Simulation summary

According to transition-state theory on optB88-vdW//r2SCAN+rVV10, HfCl4 adsorbed on a full inhibitor layer of imidazole (bound by imidazole → C3H3N2* + ½ H2; 6.1 per nm²) on bare W(110) (1.48 nm² cell, gas at 10 Pa) (remark: not checked against measurements; with estimated vibrations) has a log10 θeq of the intact molecule at 250 °C, neglecting reactions of -3.9.
At the r2SCAN+rVV10 level, the reaction C5H10F3OSi* + H* → C5H11F3OSi at a full inhibitor layer of (dimethylamino)dimethyl(3,3,3-trifluoropropyl)silane (bound by SiMe2(C2H4CF3)(NMe2) + H* → SiC5H10F3* + C2H7N; 1.7 per nm²) on amorphous HfO2 with 6.7 OH per nm² (1.19 nm² cell) (remark: one patch of a glass that a learned potential made) shows a H–O separation at the saddle point for the bond that forms of 1.09 Å, an O–H separation at the saddle point for the bond that breaks of 1.39 Å, an O–Hf separation at the saddle point for the bond that breaks of 2.24 Å, a lower limit on the imaginary-mode wavenumber at the TS of 427 cm-1 and a zero-point energy (ZPE) correction to the activation barrier of -0.09 eV.
According to r2SCAN+rVV10, the reaction [C2H3O2]* + Mo(CO)6 → [C2H3O2]Mo(CO)5* + CO at a full inhibitor layer of acetic acid (bound by AcOH → C2H3O2* + ½ H2; 5.6 per nm²) on bare TiN(100) surface (1.78 nm² cell) (remark: other bonds change too) has a transition-state Bader charge of the reacting O atom of -1.25 e, a transition-state Bader charge of the reacting Mo atom of 1.49 e and a transition-state Bader charge of the reacting C atom of 1.10 e.
At the r2SCAN+rVV10 level, the reaction Cl* + PH2(tBu) → H* + PH(tBu)Cl (PH2(tBu) = (tert-butyl)phosphine) on Cl/Si₀.₅Ge₀.₅(100)-(2×1) (two Cl per dimer, one on each atom) (1.22 nm² cell) (remark: this method missed its lab check on barriers; a lower path may exist; one random arrangement of the alloy) shows a transition-state level, with the zero of energy at the separated reactants of 1.84 eV.
At the RPBE//r2SCAN+rVV10 level, the reaction C3H9Si* + H2 → C3H10Si + H* at a full inhibitor layer of (diethylamino)trimethylsilane (bound by SiMe3(NEt2) → C4H10N* + SiC3H9*; 1.3 per nm²) on clean molybdenum (110) surface (1.54 nm² cell) (remark: r2SCAN+rVV10 missed its lab check on layers' densities and losses; a barrierless path may exist; a lower path may exist; the saddle may be that of another motion) shows an activation barrier from the adsorbed state of 0.72 eV and a transition-state level, with the zero of energy at the separated reactants of 0.90 eV.
At the r2SCAN+rVV10 level, the reaction C7H5O2* → C7H5O* + O* at a full inhibitor layer of benzoic acid (bound by PhCOOH → C7H5O2* + ½ H2; 5.4 per nm²) on bare Cu(111) (1.48 nm² cell) (remark: other bonds change too) shows a transition-state Bader charge of the reacting Cu atom of 0.30 e, a transition-state Bader charge of the reacting O atom of -0.96 e and a transition-state Bader charge of the reacting C atom of 0.84 e.
At the optB88-vdW//r2SCAN+rVV10 level, (2,4-dimethylpentadienyl)(ethylcyclopentadienyl)ruthenium adsorbed on clean C54-TiSi₂(001) surface (1.57 nm² cell) (remark: not checked against measurements; its electronic state is in doubt; the adsorbed molecule has a nearly broken bond; the slab has a lower form) shows an energy of molecular adsorption, with negative values meaning bound of -2.72 eV.
According to optB88-vdW//r2SCAN+rVV10, tetrakis(dimethylamido)hafnium adsorbed on (0001)-oriented β-Si₃N₄ surface functionalized with chlorine at 6.0 atoms/nm² and NH at 6.0 groups/nm² (1.50 nm² cell) (remark: not checked against measurements) has an energy of molecular adsorption, with negative values meaning bound of -0.79 eV.
According to transition-state theory on rev-vdW-DF2//r2SCAN+rVV10, bis(ethylcyclopentadienyl)ruthenium adsorbed on a full inhibitor layer of phenylphosphonic acid (bound by PhPO3H2 + OH* → PC6H6O3* + H2O; 3.4 per nm²), less one molecule per cell, on amorphous SiO2 with 4.1 OH per nm² (1.45 nm² cell, gas at 10 Pa) (remark: not checked against measurements; one patch of a glass that a learned potential made; the slab has a lower form; with estimated vibrations) has a log10 θeq of the intact molecule at 250 °C, neglecting reactions of -9.0.
At the optB88-vdW//r2SCAN+rVV10 level, the reaction [C2H3O2]* + Ru(EtCp)2 → EtCp* + [C2H3O2]Ru(EtCp)* (Ru(EtCp)2 = bis(ethylcyclopentadienyl)ruthenium) at a full inhibitor layer of acetic acid (bound by AcOH + OH* → C2H3O2* + H2O; 4.1 per nm²), less one molecule per cell, on amorphous MoO₃ with 4.1 × 10¹⁴ OH/cm² (model of Mo native oxide) (1.46 nm² cell) (remark: not checked against measurements; a structure isn't fully relaxed; one patch of a glass that a learned potential made; the reference layer relaxed to a lower form) shows a reaction energy before product desorption, relative to the separated reactants of 0.87 eV.
At the r2SCAN+rVV10 level, the reaction O-[C6H12BO2]* + MoCl5 → O-MoCl4* + [C6H12BO2]Cl at a full inhibitor layer of pinacolborane (bound by HBpin + H* → BC6H12O2* + H2; 2.7 per nm²) on amorphous Al₂O₃ with 7.2×10¹⁴ OH/cm² (1.11 nm² cell) (remark: one patch of a glass that a learned potential made; the slab has a lower form) shows a transition-state Bader charge of the reacting B atom of 2.31 e and a transition-state Bader charge of the reacting Mo atom of 2.19 e.
At the rev-vdW-DF2//r2SCAN+rVV10 level, MoCl5 adsorbed on a full inhibitor layer of acetic acid (bound by AcOH + OH* → C2H3O2* + H2O; 3.4 per nm²), less one molecule per cell, on amorphous WO₃ with an OH density of 4.1 nm⁻², as a model of native W oxide (1.46 nm² cell) (remark: not checked against measurements; one patch of a glass that a learned potential made) shows an energy of molecular adsorption, with negative values meaning bound of -0.94 eV.